First-principles data

## Hf4Ru3Ir in I4/mmm, (100) surface, 6.8 Å film
r2SCAN meta-GGA results
DOS within ~0.2 eV of E_F: 0.593 states/eV per atom

## tetragonal Ag3Sn in I4/mmm, Cd on the Ag site (site 1 of 2), substitution level 1/24
DFT (PBEsol) results
DOS within ~0.4 eV of E_F: 0.306 states/eV per atom

## cubic AuCu4U in F-43m, neutral Cu-on-U antisite, 24-atom cell, chemical potentials of the pure elements
HSE06 hybrid DFT results
remark: not the ground state; doubtful: it includes the strain energy of another functional's geometry
defect formation energy: -0.23 eV

## tetragonal AlGa4La5(101) surface in P4/mmm, 14.6 Å thick film
r2SCAN meta-GGA results
DOS within ~0.2 eV of E_F: 0.620 states/eV per atom

## cubic Cs2F6GaRb in Fm-3m
DFT (PBEsol) results
atomic volume: 19.0 Å3/atom

## tetragonal BaMoO4, Ni on the Mo site, substitution level 1/4
DFT (PBEsol) results
substitution energy E_sub: 10.02 eV

## trigonal Al3Co(10-10) surface in P-3m1, 14.6 Å thick film
SevenNet-l3i5 (machine-learned potential) results
surface energy σ: 1.03 J m-2

## tetragonal Mn5NiS8 in I-4m2, Zn on the Mn site (4-fold site), substitution level 1/10
optPBE-vdW results
DOS within ~0.4 eV of E_F: 0.526 states/eV per atom
total spin magnetic moment of the cell: 15 μ_B
maximum site-projected spin moment: 3.285 μ_B

## rocksalt CZr, Cd on the Zr site, Cd doping level: 25%
DFT (PBEsol) results
DOS within ~0.4 eV of E_F: 0.331 states/eV per atom

## tetragonal NV6Zn2 in P4/mmm
DFT (PBEsol) results
atomic volume: 12.1 Å3/atom

## monoclinic Nb2S8SnZr in P2/m, neutral Nb interstitial, 24-atom cell, chemical potentials of the pure elements
r2SCAN meta-GGA results
remark: doubtful: it includes the strain energy of another functional's geometry
defect formation energy: -1.49 eV

## tetragonal LaSc2Y2(101) surface in P4/mbm, 11.5 Å thick film
vdW-DF3-opt1 results
DOS within ~0.2 eV of E_F: 1.756 states/eV per atom